| Formula | Symmetry | System | Method | Theoretical direct band gap [eV] |
|---|---|---|---|---|
| Cd6S2SeTe3 | P3m1 | - | SOGGA11-X | 2.511 |
| Sn2GeS6 | P-3m1 | - | LDA | 0.937 |
| C6H14N4O4S2 | P-1 | 2 GPa | LDA | 2.292 |
| Y3ScBi4O12 | Pm | - | HSE | 3.442 |